Calculated properties

A neutral gallium vacancy in AlGa2N3 in No. 44 (30-atom cell, from the pure elements) was studied in SevenNet-0 (machine-learned potential), where its formation energy equals 7.55 eV.
Within DFT-PBE, the (010) surface of WMo2 in Fmmm (11.2 Å film) is found to have a density of states within about 0.2 eV of the Fermi level of 0.777 states/eV per atom.